Simulation summary

cubic double perovskite NbAlSr2O6 was studied in TASK, where its theoretical width of the largest electronic gap close to E_F equals 3.945 eV and its theoretical HOMO-LUMO gap equals 3.945 eV.
Within r²SCAN+D3(BJ), the (001) surface of BiIrO4 (P21/c) (11.0 Å film) is found to have a γ_surf of 1.02 J m-2.
Within r²SCAN, PtGeS (Pca21) is found to have an a of 5.895 Å, a cell length b of 5.936 Å, a lattice parameter c of 5.867 Å, a volumetric mass density of 9.699 g/cc, a nearest-neighbor distance averaged over all atoms of 2.370 Å and a smallest interatomic separation of 2.326 Å.
Within PBEsol, the (110) surface of Na3BrI2 (I4/mmm) (15.7 Å film) is found to have an electron affinity (EA) of 2.25 eV.
Within PBEsol, neutral Sc on the Ti site in TaTi2Sc3N6 (C2/m) (36-atom cell, from the pure elements) is found to have an energy of formation of -0.36 eV.
Within r²SCAN, a substitutional Ge impurity at the Si site (site 2 of 2) in PdSi3P4 (I-42m) (1 in 12) is found to have an energy of substitution of 0.35 eV.
Within r²SCAN-L, the (001) surface of YScGa (Pnma) (8.2 Å film) is found to have a vacuum work function of 2.83 eV.
The (010) surface of SnRuSe (P21/c) (9.4 Å film) was studied in HSE06 (remark: doubtful: it includes the strain energy of another functional's geometry), where its γ_surf equals 0.62 J m-2.
Within HSE12, BiZr8 (I4/mmm) is found to have a density of states within about 0.4 eV of the Fermi energy of 0.774 states/eV per atom.
The (11-20) surface of kotulskite (PdTe) (P63/mmc) (10.4 Å film) was studied in r²SCAN, where its γ_surf equals 0.54 J m-2.
Within PBEsol, Mn at a substitutional site (11-fold site) in ω-Ti (1 in 36) is found to have an energy of substitution of 0.12 eV.
Within r²SCAN, a substitutional Hg impurity at the Cd site in ordered Mg0.75Cd0.25O (Cmmm) (1 in 4) is found to have an energy of substitution of 2.48 eV.
A neutral Ga vacancy in InGaSSe (Pmn21) (32-atom cell, from the pure elements) was studied in r²SCAN (remark: doubtful: it includes the strain energy of another functional's geometry), where its energy of formation equals 3.49 eV.
Within SCAN, a sheet of HBiSe2O6 (Cc) (2 layers) (remark: doubtful) is found to have an electron affinity (EA) of 2.40 eV.
Within HSE06, a substitutional Mo impurity at the vanadium site in Co5V4Sb5 (I-4) (1 in 8) is found to have an energy of substitution of 1.48 eV.
Within PBEsol, a film with its surfaces parallel to the (10-10) planes of Zr3C2N (about 8 Å thick ({211} on the underlying cubic axes)) is found to have a vacuum work function of 4.03 eV.